Simulation summary

| crystal | symmetry | case | theory | remark | result |
|---|---|---|---|---|---|
| homogeneous gas reaction in which Pt(CH<sub>2</sub>CHCH<sub>2</sub>)<sub>2</sub> and Si<sub>2</sub>H<sub>6</sub> swap ligands to yield PtH(CH<sub>2</sub>CHCH<sub>2</sub>) and CH<sub>2</sub>CHCH<sub>2</sub>SiH<sub>2</sub>SiH<sub>3</sub> | - | - | PBE0-D3(BJ)//ωB97X-D3(BJ) | not checked against measurements; a lower saddle may exist | 298 K enthalpy of the transition structure for elementary step 2 of 2 on the singlet PES relative to infinitely separated reactants 47.7 kJ mol⁻¹ |
| wurtzite AlN | P63mc | C on N's site next to Ti on Al's site, charge -1, spin 1/2, about Cs symmetry, nucleus: Al with 1 C at 1.89 Å and 3 N at 1.90 to 1.91 Å, 3.14 Å from the atom with the most spin, mean of 2 alike | hybrid DFT (HSE06) | - | quadrupole coupling constant C<sub>Q</sub>(²⁷Al) -7.76 MHz; η<sub>EFG</sub> 0.25; site spin magnetisation (Voronoi-cell integration) 0.003 electrons; atomic s spin population ρ<sub>s</sub> (PAW sphere) 0.001 electrons; p-projected spin magnetization within the atom's PAW sphere 0.001 electrons |